{"formula": "CoOsF6", "sg": "#148", "xc": "r2SCAN+U", "largest local moment [μB]": 2.62, "magnetisation μ_0M [T]": 0.11, "energy change from FM to the most stable non-FM ordering [meV per magnetic atom]": -18}
{"formula": "Ti3Ni", "sg": "#223", "xc": "PBE", "magnetic moment per atom [Bohr magnetons per atom]": 0.00}